Computed values

Ba2 O10 P2 U1 in C2/m; DFT-r2SCAN; hole effective mass along a 4.0 m0; effective hole mass parallel to b 4.7 m0; effective hole mass along the ab-plane normal 13 m0
Hg(NH2)Cl in Pmma; r²SCAN+rVV10; effective hole mass parallel to b 0.98 m0; hole effective mass along a 1.0 m0; hole eff. mass (c direction) 1.3 m0
F6 Ni1 Pd1 in R-3; r²SCAN+U; effective mass of holes in the a–b plane 5.6 m0; hole eff. mass (c direction) 3.8 m0
Tl4TiSe4 in P21/c; r²SCAN+rVV10; mh* (6° from a*) 2.2 m0; effective hole mass parallel to b 3.6 m0; hole mass 6° off the c-axis 6.3 m0
F8 Ga1 Na2 V1 in Cmmm; r²SCAN+U; hole effective mass along a 34 m0
Ag1 Au2 F8 Tl1 in I-4; DFT-r2SCAN; effective mass of holes in the a–b plane 2.6 m0; hole eff. mass (c direction) 43 m0
Ga4 Mn1 S8 Zn1 in P-4; DFT-r2SCAN; effective mass of holes in the a–b plane 4.5 m0; hole eff. mass (c direction) 4.6 m0
K1 Sc1 Se4 Si1 in P21/m; r²SCAN+rVV10; effective hole mass parallel to b 0.35 m0; valence-band hole effective mass at an angle of 16° to the reciprocal axis c* 6.5 m0; effective hole mass along a direction 16° from the a axis 8.3 m0